DFT results

rev-vdW-DF2 run on C2 loss from cyclo[C(CC)CCCHCHCH]* on Ru(10-15) to give cyclo[CCCCHCHCH]* and C2* finished: breaking C–C bond length in the transition state = 2.05 Å, imaginary frequency of the transition state (magnitude, rigid slab) = 512 cm^-1, net atomic Bader charges summed over the adsorbate in the transition state = -1.70 e, ΔZPE‡ (forward) = -0.09 eV
DFT (r2SCAN) run on a-In-Ga-O (cation ratio In:Ga = 3:1), O atom (bonded to 3 In; 3.29 Å from the defect) at an O vacancy (charge 0; the missing O was bonded to 3 In and 1 Ga; nearest metals Ga at 1.6 Å, In at 1.9 Å, In at 2.4 Å, In at 2.5 Å and In at 3.7 Å) (remark: not checked against measurements; a learned potential made the glass; with the core hole its sign may differ) finished: initial-state contribution to the O 1s binding energy shift from the average over O atoms in the defect-free film = -0.03 eV, defect-induced initial-state shift in the O 1s binding energy of the same atom = 0.11 eV
optB88-vdW//rev-vdW-DF2 run on dissociation step *Ir(C2H5)Cl2 → *IrCl2 + *C2H5 on the (111) facet of Ir (remark: the same calculation in rev-vdW-DF2 missed its lab check; only an estimate, as no saddle converged) finished: activation energy (Ea) relative to the adsorbed reactant state = 0.42 eV
HSE06 on r²SCAN geometries run on a-In-Zn-O (cation ratio In:Zn = 5:1), In atom (bonded to 5 O; 2.72 Å from the defect) at interstitial H (charge -1; as H on metal; nearest metals In at 1.9 Å, In at 2.0 Å, In at 2.7 Å, In at 2.9 Å and In at 3.4 Å) (remark: such values missed their lab check, which had only other elements; a learned potential made the glass; usually not the lowest form at this charge; includes a lasting rearrangement of the glass) finished: ¹¹⁵In C_Q = -258 MHz
DFT (r2SCAN) run on tetragonal (P42/nmc) Hf0.5Zr0.5O2 with Ce on 3.12% of the cation sites, stress-free, one quasi-random Zr16Hf15CeO64 cell finished: minimum pseudocubic lattice parameter = 5.087 Å, length of the middle pseudocubic axis = 5.088 Å, long-axis lattice parameter of the pseudocubic cell = 5.223 Å
r²SCAN+rVV10 run on non-crystalline Al2O3 carrying 7.2 OH per nm² of surface, surface Al atom (bonded to 6 O; 2.0 Å below the adsorbate-free surface's top heavy atom) beside reacted HCl (split into Cl (on Al) and H (on O)), θ = 0.90 nm⁻² (remark: one small patch, and a learned potential made the glass; the surface is metastable, as it has a lower form; other products may be lower) finished: shortest Al–O bond length = 1.84 Å, longest Al-O bond distance = 2.03 Å
ωB97M-V//ωB97X-D3(BJ) run on gas-phase ion-pair formation e⁻ + Ni(C2Me2)(CO)3 → Ni(CO)3⁻ + MeC≡CMe⁺ + e⁻, C2Me2: 2-butyne (remark: not checked against measurements; the double hybrid and the other functionals disagree) finished: thermochemical threshold at 0 K = 8.87 eV
HSE06 on r²SCAN geometries run on a-InGaZnO4 model prepared by cooling at 270 K/ps, Zn atom (bonded to 4 O; 1.61 Å from the defect) at an O vacancy (charge +2; the missing O was bonded to 1 In, 1 Ga and 2 Zn; nearest metals Zn at 1.6 Å, In at 2.3 Å, Zn at 2.3 Å, Ga at 2.7 Å and In at 3.4 Å) (remark: such values missed their lab check; a learned potential made the glass) finished: ⁶⁷Zn NMR quadrupolar coupling parameter C_Q = 20.4 MHz